Simulation summary

Q: What does r2SCAN meta-GGA give for Lu2Ni12P7 [P-6] (+3% biaxial strain in the (0001) plane)?
A: The electronic DOS in a window of about ±0.4 eV centered on the Fermi energy is 0.528 states/eV per atom.